Computed values

TaW (#221) | revPBE | density of states within about 0.2 eV of the Fermi level 0.731 states/eV per atom | mean Fermi velocity 6.760 10⁵ m/s
In2GaNAs2 (#156), at 4.5 GPa | DFT (PBE) | density of states within about 0.2 eV of the Fermi level 0.183 states/eV per atom
NbSSe, sheet | WC | density of states within about 0.2 eV of the Fermi level 0.898 states/eV per atom
Cu2AgSn (#225), strained +3% in shear between [110] and [001] | DFT (PBEsol) | density of states within about 0.2 eV of the Fermi level 0.215 states/eV per atom | mean Fermi velocity 12.35 10⁵ m/s | energy relative to the unstrained cell 2.640 meV/atom | shear stress 1.847 GPa
CoNiTe2 (#164), under uniaxial strain of +2% in the [0001] direction | DFT-LDA | density of states within about 0.2 eV of the Fermi level 0.817 states/eV per atom | mean Fermi velocity 3.255 10⁵ m/s
VSnSe4, sheet, both in-plane lattice constants changed by -0.75% | optB86b-vdW | density of states within about 0.2 eV of the Fermi level 0.506 states/eV per atom | spin polarisation near the Fermi level 59.07 % | largest spin moment on one atom 0.959 μB
Al2B2N3As (#38) | DFT (PBEsol) | density of states within about 0.2 eV of the Fermi level 0.130 states/eV per atom
simple cubic arsenic | RPBE | density of states within about 0.2 eV of the Fermi level 0.429 states/eV per atom | mean Fermi velocity 16.12 10⁵ m/s
Zr2TiVSi4 (#47), at 5 GPa | DFT (PBE) | density of states within about 0.2 eV of the Fermi level 0.523 states/eV per atom
WC-type hafnium mononitride | DFT (PBEsol) | density of states within about 0.2 eV of the Fermi level 0.789 states/eV per atom | mean Fermi velocity 3.367 10⁵ m/s
WNbCN (#123) | DFT-LDA | density of states within about 0.2 eV of the Fermi level 0.543 states/eV per atom
SnSTe (#11), +3% biaxial (010) strain at constant perpendicular cell length | r²SCAN+D3(BJ)-ATM | density of states within about 0.2 eV of the Fermi level 0.192 states/eV per atom
H4FePtO4 (#10), at the lattice parameters of H4FeNiO4 | optB86b-vdW | density of states within about 0.2 eV of the Fermi level 0.852 states/eV per atom | spin polarisation near the Fermi level -17.00 % | largest spin moment on one atom 3.649 μB
VNBr (#65), at the lattice parameters of TaNBr | DFT (PBE) | density of states within about 0.2 eV of the Fermi level 0.472 states/eV per atom | spin polarisation near the Fermi level 67.03 % | largest spin moment on one atom 1.259 μB
MoIrSi (#216) | DFT-LDA | density of states within about 0.2 eV of the Fermi level 0.701 states/eV per atom | mean Fermi velocity 3.994 10⁵ m/s
VNI, sheet, at the lattice parameters of TaNI | PW91 | density of states within about 0.2 eV of the Fermi level 0.954 states/eV per atom